Computed values

According to hybrid DFT (HSE06), VMnAl2 [#44] has a computed electronic band gap of 0.50 eV.
According to HSE12s+SOC, W2TiSi2C5 [#160] (uniaxial [0001] strain of +2%) has a computed electronic band gap of 0.00 eV.
According to WC, Nb10MnRe [#139] has a computed electronic band gap of 0.00 eV.
According to HSE12, TiTa2C3 [#12] has a computed electronic band gap of 0.00 eV.